DFT results

Calculations on FeMoSi (space group Pnma) with DFT-PBEsol yield a volume per atom of 12.3 A^3/atom.